HSE06 predicts that the Ti(2p3/2) photoemission peak of pyrochlore Lu2Ti2O7 has a BE relative to the VBM of 455.43 eV. r2SCAN predicts that YAlO3 (space group R-3c) has an α_e of 3.73, an electron-polaron binding energy E_b of 257 meV, a m*_pol (electron) of 2.8 m0, a valence-band Fröhlich constant of 3.84, a polaron binding energy for holes of 270 meV and a ⟨ħω_LO⟩ of 65 meV.